## K$_2$Pt (No. 225), (110) surface, 10.6 Å slab
GW (G₀W₀@r2SCAN) results
calculated bandgap: 2.5 eV

## Zr$_2$Co$_2$Sn (No. 65), (100) surface, 5.8 Å slab
HSE results
E$_{vac}$ − E$_F$: 3.9 eV

## MnFe3Al2B4 (Cm)
SevenNet-l3i5 (machine-learned potential) results
heat of formation: -0.5 eV/atom

## PdAu$_2$Ag$_5$ (No. 55), neutral Au vacancy, periodic cell with 32 atoms
r²SCAN results
D(E) averaged from about 0.4 eV below to about 0.4 eV above E$_F$: 0.274 states/eV per atom

## Ga$_2$Se$_2$Te (No. 109), Hg replacing Ga, substitution level 1/16
r²SCAN results
cell length a: 7.358 Å
cell length c: 10.88 Å
mean distance between the dopant and its 4 nearest neighbours: 2.726 Å
relative variation of the volume per atom: 0.915 %

## NbMo$_2$ (No. 227)
PET-OMat-S (machine-learned potential) results
volume per atom: 17 Å³/atom

## Mg2Cu3P (P63/mmc), C substituting for P, 1 in 6
r²SCAN results
substitution energy: 3.5 eV

## Ac$_3$O$_4$I (No. 123), neutral Xe in an interstitial position, 32-atom supercell, referenced to the pure elements
HSE results
remark: doubtful: it includes the strain energy of another functional's geometry
E$_{form}$: 3.7 eV

## intermetallic Sc4PdZnGa2 (R-3m, #166)
SevenNet-0 (machine-learned potential) results
shear modulus (VRH average): 13.91 GPa
Hill-averaged Young's modulus: 39.44 GPa
single-crystal elastic constant C11: 99.54 GPa
single-crystal elastic constant C12: 69.51 GPa
single-crystal elastic constant C13: 66.83 GPa
single-crystal elastic constant C33: 113.6 GPa

## Mn$_2$Ga$_2$Si (No. 164), (0001) surface, 10.0 Å slab
r2SCAN+rVV10 results
D(E) averaged from about 0.2 eV below to about 0.2 eV above E$_F$: 0.516 states/eV per atom
degree of spin polarisation around E$_F$: -53.39 %
maximum atom-resolved spin moment: 3.425 μ_B

## Rh$_5$Si$_3$ (No. 55)
LDA results
D(E) averaged from about 0.4 eV below to about 0.4 eV above E$_F$: 0.476 states/eV per atom

## Pt$_2$NiCuAl$_6$ (No. 156), (11$\bar{2}$0) surface, 6.2 Å slab
r²SCAN results
γ$_{surf}$: 1.6 J m⁻²